Calculated properties

Within DFT (r2SCAN), CuSc3O5 [P21/m] is found to have a cell volume per atom of 12.5 Å³ per atom.
the La2Pd17(01-12) surface [R-3m] was studied in DFT (r2SCAN), where its surface formation energy equals 1.56 J m⁻².
Cu2Fe2WS5 [P21/c] was studied in r2SCAN+rVV10, where its magnetic moment per atom equals 0.00 μ_B/atom.
Na3Li2Fe3Zr2Ti2O15 [P321] was studied in r2SCAN, by a search for non-collinear orders, where its total magnetization from a noncollinear calculation equals 0.00 μB per formula unit.
Al2WO6 [P-31m] was studied in G0W0@r2SCAN, where its lowest direct QP gap from one-shot GW starting from r2SCAN equals 4.56 eV and its ΔEg (direct minus fundamental, G0W0 from r²SCAN) equals 0.44 eV.
Within DFT (r2SCAN), Ag2HfTiO5 [P1] is found to have a calculated smallest direct band-gap energy Eg,dir of 1.39 eV.
CsTl2Fe3O6 [P321] was studied in r2SCAN+rVV10, where its K0 equals 66 GPa.
Within DFT (r2SCAN), AlB8 [Pm] is found to have a cell volume per atom of 7.9 Å³ per atom.